{"compound": "Ti5Ru(10-10) surface", "space_group": "No. 194", "system": "4.7 Å slab", "method": "HSE06 hybrid DFT", "calculated band gap E_g [eV]": 0.00}
{"compound": "ordered Cs0.5Rb0.5Hg", "space_group": "No. 2", "method": "HSE12s+SOC", "calculated band gap E_g [eV]": 0.00}
{"compound": "Rb2AgTaS4", "space_group": "No. 70", "method": "TM", "calculated band gap E_g [eV]": 2.63}
{"compound": "iridium sesquisulfide", "space_group": "No. 60", "method": "HSE06 hybrid DFT", "calculated band gap E_g [eV]": 1.78}
{"compound": "MoSeTe", "space_group": "Pnnm", "system": "sheet, 3 layers", "method": "rVV10", "calculated band gap E_g [eV]": 0.85}
{"compound": "MoRu2Co(11-20) surface", "space_group": "No. 187", "system": "5.4 Å slab", "method": "HSE06 hybrid DFT", "calculated band gap E_g [eV]": 0.00}
{"compound": "AcAt3", "system": "film with its surfaces parallel to the (0001) planes, ~12 Å thick, outermost At replaced by Cl", "method": "HSE06 hybrid DFT", "calculated band gap E_g [eV]": 2.78}
{"compound": "ordered Sr3Al0.5In0.5O", "space_group": "No. 225", "method": "HSEsol", "calculated band gap E_g [eV]": 0.00}
{"compound": "PbRuTeO6(11-20) surface", "space_group": "No. 149", "system": "5.3 Å slab", "method": "DFT (PBEsol)", "calculated band gap E_g [eV]": 0.50}
{"compound": "TiRu2Si", "system": "film with its surfaces parallel to the (110) planes, ~15 Å thick, outermost Si replaced by Sn", "method": "HSE06 hybrid DFT", "calculated band gap E_g [eV]": 0.00}
{"compound": "ordered Mg0.5Cd0.25Zn0.25O(010) surface", "space_group": "No. 8", "system": "8.3 Å slab", "method": "DFT-LDA", "calculated band gap E_g [eV]": 1.65}
{"compound": "Na2PdH6(111) surface", "space_group": "No. 225", "system": "8.3 Å slab", "method": "DFT (PBEsol)", "calculated band gap E_g [eV]": 3.13}
{"compound": "ordered SnTe0.25S1.75", "space_group": "No. 156", "method": "HSE06+D3", "calculated band gap E_g [eV]": 1.54}
{"compound": "YPd2Si(10-10) surface", "space_group": "No. 194", "system": "11.0 Å slab", "method": "HISS", "calculated band gap E_g [eV]": 0.00}
{"compound": "Mg3PdZn", "space_group": "No. 12", "method": "HSEsol", "calculated band gap E_g [eV]": 0.00}
{"compound": "VMn2Ga(110) surface", "space_group": "No. 225", "system": "4.1 Å slab", "method": "PBEsol+DMFT", "calculated band gap E_g [eV]": 0.00}
{"compound": "ZnAlNO", "space_group": "Pca21", "method": "HSE06 hybrid DFT", "calculated band gap E_g [eV]": 3.67}
{"compound": "Ag2SnTiS4", "space_group": "No. 31", "method": "HSE06 hybrid DFT", "calculated band gap E_g [eV]": 1.84}
{"compound": "RhAg2Zn5", "space_group": "I4/mmm", "system": "(100) surface, 9.8 Å film", "method": "HSE06 hybrid DFT", "calculated band gap E_g [eV]": 0.00}
{"compound": "BaV2CoO8", "space_group": "P-3", "system": "(11-20) surface, 7.7 Å film", "method": "HSE06 hybrid DFT", "calculated band gap E_g [eV]": 2.30}
{"compound": "yttrium sesquiselenide(001) surface", "space_group": "No. 70", "system": "6.0 Å slab", "method": "HISS", "calculated band gap E_g [eV]": 3.03}
{"compound": "GaSe2", "space_group": "No. 2", "system": "two-dimensional structure, 2-layer stack", "method": "HSE06+D3", "calculated band gap E_g [eV]": 1.52}
{"compound": "Pd2AgZn6(10-10) surface", "space_group": "No. 189", "system": "19.2 Å slab", "method": "r²SCAN+SOC", "calculated band gap E_g [eV]": 0.00}
{"compound": "cobalt arsenic sulfide", "space_group": "No. 31", "method": "DFT (PBEsol)", "calculated band gap E_g [eV]": 0.00, "experiment": "CoAsS (cobaltite, Pca21): band gap = 0.75 eV (298 K)"}
{"compound": "CaMg5Cu2(010) surface", "space_group": "No. 71", "system": "8.2 Å slab", "method": "r2SCAN meta-GGA", "calculated band gap E_g [eV]": 0.00}
{"compound": "AuCoS2", "space_group": "R-3m", "method": "HSE06 hybrid DFT", "calculated band gap E_g [eV]": 1.33}
{"compound": "ordered BeGeP0.5As1.5", "space_group": "No. 5", "method": "HSE06 hybrid DFT", "calculated band gap E_g [eV]": 1.35}
{"compound": "ZnInNO(010) surface", "space_group": "No. 26", "system": "5.8 Å slab", "method": "DFT (PBEsol)", "remark": "doubtful: the cells may differ in a second way, such as a distortion that only some of them made, so their differences needn't come from the stated change", "calculated band gap E_g [eV]": 0.73}
{"compound": "In2Sn7(10-10) surface", "space_group": "No. 162", "system": "4.9 Å slab", "method": "DFT-LDA", "calculated band gap E_g [eV]": 0.00}
{"compound": "VIr2Al8(001) surface", "space_group": "No. 71", "system": "16.6 Å slab", "method": "DFT (PBEsol)", "calculated band gap E_g [eV]": 0.00}
{"compound": "Sc2GeO5", "space_group": "C2/c", "method": "r2SCAN meta-GGA", "calculated band gap E_g [eV]": 4.94}
{"compound": "BaCa2Br6(11-20) surface", "space_group": "No. 162", "system": "11.0 Å slab", "method": "r²SCAN+D3(BJ)+SOC", "calculated band gap E_g [eV]": 4.98}